Computed values

With HSE06-D3(BJ)//r²SCAN+rVV10, we obtain for the reaction O-H* + SiH2(NEt2)2 → O-SiH2(NEt2)* + HNEt2 (first ligand exchange) on amorphous SiO2 with 4.1 OH per nm² (1.45 nm² cell) (remark: r2SCAN+rVV10 missed its lab check on barriers; a higher saddle may lie on the way; one patch of a glass that a learned potential made; the by-product is still bonded) a reverse barrier from the adsorbed products of 0.16 eV. Calculations on the etch step (*Si)2(*SiH)SiF + HF(g) + H2O(g) → (*Si)(*SiH)SiF2 + *SiH + H2O(g) (HF breaking the Si-Si back bond, with H2O as the proton's relay) on Si(100)-(2×1), with one H on each dimer atom (1.18 nm² cell) with rev-vdW-DF2//r²SCAN+rVV10 (remark: r2SCAN+rVV10 missed its lab check on barriers; a higher saddle may lie on the way; the saddle covers only a later part of the step; the saddle covers only part of the step) yield a reverse barrier from the adsorbed products of 1.47 eV. With HISS, we obtain for the •Si≡Si3 defect near the SiO₂/Si(001) interface (0.7 Å into the Si from interface 2, total charge 0, reaction: Si• + H2 → Si-H + H) (remark: one path at one site in one model; the released atom ends up bonded, not free; an end point may not be fully relaxed; more than one step, with one saddle converged; the path dips below its end; the same calculation in HSE06 missed its lab check) a reverse energy barrier of 1.01 eV.